| Crystal | Symmetry | Case | Functional | Density of states N(E) averaged over approximately E_F ± 0.4 eV [states/eV per atom] |
|---|---|---|---|---|
| tetragonal Ni2PdS4 | #141 | neutral sulfur-site vacancy (V_S), 28-site supercell | DFT (PBEsol) | 0.502 |